rhombohedral BaNi₂Si (R-3m); HSE06; elastic Debye temperature 268.0 K
monoclinic NbMoGe₄ (C2/m); r2SCAN; density of states within about 0.2 eV of the Fermi level 0.295 states/eV per atom
BiSbNb2O8 (P-1); PBEsol; shear modulus (Hill average) 45.68 GPa; Young's modulus (Hill average) 113.8 GPa; highest zone-centre vibration of the computed cell 871.5 cm⁻¹; energy of mixing from BiNbO4 and SbNbO4 in the P-1 structure -4.855 meV/atom; Poisson's ratio (Hill average) 0.245; longitudinal speed of sound in a polycrystal 4.528 km/s
LiZrRuAs (F-43m); PET-OMAD-S (machine-learned potential); formation energy -0.6 eV/atom